Task: estimate the HSE06 + one-dimensional multiphonon theory result for hafnium-site phosphorus in m-hafnium(IV) oxide (total magnetic moment 0 μB for q = +1 and 1 μB for q = 0, metastable configuration at q = 0) (remark: one charge is never the lowest (negative U); from an extrapolated curve; near or past the s-wave limit, so it only shows fast capture; such values missed their lab check badly, and real capture can be far faster).
Answer: direct multiphonon capture cross-section at 300 K (electron capture at charge +1) 1.2e-13 cm², direct multiphonon capture cross-section at 150 K (electron capture at charge +1) 1e-13 cm², direct multiphonon capture cross-section at 450 K (electron capture at charge +1) 1.3e-13 cm², direct multiphonon capture coefficient at 300 K (electron capture at charge +1) 1.2e-06 cm³/s and activation energy of the capture cross-section near 300 K (electron capture at charge +1) 0.01 eV

Q: What does G0W0 from r2SCAN + r2SCAN relaxation energies give for interstitial hydrogen in Al7BN8 (space group Cm) (ordered alloy) (remark: a lower state may be missing; the host's gap may be too narrow; not converged with the cell's size; not checked against measurements)?
A: The transition level above valence band (+1/-1) is 3.78 eV.

Q: What does PBEsol give for (0001) cleavage with Li replacing Co atoms at the fracture plane in cobalt metal (space group P6_3/mmc) (Li areal density 4.78 nm⁻², i.e. 1 per 4 in-plane primitive cells, uncharged cell, interlayer spacing 1.98 Å at the cut)?
A: The traction (at a rigid opening of 0.25 Å) is 25.0 GPa, the traction (at a rigid opening of 0.45 Å) is 31.9 GPa, the traction (at a rigid opening of 0.55 Å) is 32.6 GPa, the traction (at a rigid opening of 0.65 Å) is 32.0 GPa, the traction (at a rigid opening of 0.9 Å) is 28.0 GPa and the traction (at a rigid opening of 1.4 Å) is 17.1 GPa.

Task: estimate the RPBE//rev-vdW-DF2 result for the reaction RhF6* → RhF5* + F* on Rh(111) (remark: this method puts whole depositions too far uphill).
Answer: reaction energy (each species adsorbed separately) -0.67 eV

Q: What does DD-PBE0 give for interstitial H in amorphous InGaZnO4 (168-atom sample no. 4, Fermi level at the conduction band minimum, against ½H2) (remark: a learned potential made the glass; not checked against measurements; includes a lasting rearrangement of the glass)?
A: The formation energy at the most stable site (charge -1, as a hydroxyl beside two trapped electrons) is -0.27 eV.

Task: estimate the r2SCAN + spin-orbit coupling + Boltzmann transport with a constant mean free path result for Lu3Ir3Ga8 (space group Immm) (r2SCAN structure, axes a < b < c) (remark: the same calculation in r2SCAN missed its lab check; the mean Hall coefficient's sign depends on the scattering that is assumed; so anisotropic that a polycrystal's value can lie far from the mean).
Answer: apparent carrier density from the size of the mean Hall coefficient at 295 K 7.24 ×10²² cm⁻³ and Hall mobility at 295 K per nm of mean free path 0.364 cm²/(V s)

Task: estimate the optB88-vdW on rev-vdW-DF2 geometries result for an ordered monolayer of the phosphonic acid C4H11O3P (R-PO(OH)2 → RPO3H* + ½ H2, R = butyl) on bare Mo(110) (3.58 molecules per nm², 1 per cell) (remark: not checked against measurements).
Answer: reaction energy per molecule (from the uncoated surface and the gas, negative if favourable) -3.19 eV

Task: estimate the LAK ΔSCF on r2SCAN geometries result for the O atom (of those within 4 Å) whose 1s level changes most at an O vacancy holding one H (charge +1) in amorphous In-Ga mixed oxide with a molar In-to-Ga ratio of 2:1 (remark: not checked against measurements; a learned potential made the glass; without the cell's charged background, about 0.2 eV higher per unit of positive charge; some sites include a lasting rearrangement of the glass).
Answer: core-level O 1s binding-energy shift (relative to its element's mean in the defect-free film, mean over 5 sites) 0.10 eV, core-level O 1s binding-energy shift (relative to its element's mean in the defect-free film, lowest of 5 sites) -0.59 eV and core-level O 1s binding-energy shift (relative to its element's mean in the defect-free film, highest of 5 sites) 0.48 eV

Task: estimate the r2SCAN+rVV10//rev-vdW-DF2 result for cyclo[CH(O)CHCHCHCHCHCHCH]* → cyclo[C(O)CHCHCHCHCHCHCH]* + H* on Cu(111) (remark: the same calculation in rev-vdW-DF2 missed its lab check).
Answer: activation barrier from the adsorbed reactant 0.76 eV

Q: What does optB88-vdW//rev-vdW-DF2 give for CNH2(a) → CNH(a) + H(a) on the Si-terminated (111) face of TiSi2, Strukturbericht C54 (remark: not checked against measurements; the surface itself rearranges)?
A: The reaction energy (each species adsorbed separately) is 0.00 eV.

Task: estimate the HSE06 (partly with r2SCAN force constants) + T-matrix and Boltzmann transport result for oxygen-site arsenic in β-gallium sesquioxide (space group C2/m) (O site (CN = 3, 2 tetrahedral Ga neighbors), Q = +1, w/o free-carrier scattering, defect conc. 1E20/cm3) (remark: the same calculation in r2SCAN missed its lab check on dopants that give free carriers; the defect's scattering is probably a little low).
Answer: mean phonon-defect scattering rate from the force-constant change alone (1.5 THz) 4.0 ns⁻¹, mean phonon-defect scattering rate from the force-constant change alone (2 THz) 71 ns⁻¹, mean phonon-defect scattering rate from the force-constant change alone (3 THz) 98 ns⁻¹, mean phonon-defect scattering rate from the force-constant change alone (4 THz) 120 ns⁻¹ and mean phonon-defect scattering rate from the force-constant change alone (6 THz) 110 ns⁻¹

Q: What does HSE06 give for oxygen-site carbon paired with oxygen-site nitrogen in alpha-quartz silicon(IV) oxide (charge 0, spin 1/2, about C1 symmetry, nucleus: Si with 3 O at 1.62 to 1.64 Å and 1 C at 1.87 Å, 1.87 Å from the atom with the most spin) (remark: the isotropic part lacks core polarization)?
A: The principal ²⁹Si hyperfine value (smallest in size) is 25.3 MHz, the principal ²⁹Si hyperfine value (middle in size) is 33.2 MHz and the principal ²⁹Si hyperfine value (largest in size) is 36.8 MHz.

Q: What does scalar-relativistic Hartree-Fock give for a single gas-phase pair of neutral F and Sn atoms (pair energy minus the sum of the isolated-atom energies, lowest state found) (remark: not checked against measurements)?
A: The interaction energy (1.1 Å apart) is 45.90 eV, the interaction energy (1.2 Å apart) is 26.03 eV, the interaction energy (1.3 Å apart) is 13.69 eV, the interaction energy (1.4 Å apart) is 6.191 eV, the interaction energy (1.5 Å apart) is 1.742 eV and the interaction energy (1.6 Å apart) is -0.810 eV.

Task: estimate the HSE06+rVV10 on r2SCAN+rVV10 geometries result for an isolated Cs atom on suspended single-layer h-BN containing a hexavacancy whose 6 edge atoms are each passivated by one H (adsorption site, 72-atom periodic sheet).
Answer: highest filled level relative to the vacuum (on the atom's side) -2.32 eV and lowest empty level relative to the vacuum (on the atom's side) -1.74 eV

Task: estimate the ωB97M-V//ωB97X-D3(BJ) result for gaseous InH2(NHtBu) (name: (tert-butylamido)dihydridoindium).
Answer: N 2p share of the orbital emptied by vertical ionization 77 %, C 2p share of the orbital emptied by vertical ionization 10 %, In 5p share of the orbital emptied by vertical ionization 8 % and root-mean-square radius of the orbital emptied by vertical ionization 1.5 Å

Task: estimate the rev-vdW-DF2 result for SiCl3N(CH3)2 adsorbed on Sc/Si-terminated ScSi(010) (axes c < a < b) (remark: this method missed its lab check; some starts fell apart, so it may be short-lived).
Answer: adsorption energy (negative if bound) -0.98 eV and formation energy (against CH4(g), NH3(g), SiH4(g), HCl(g) and H2(g)) -2.07 eV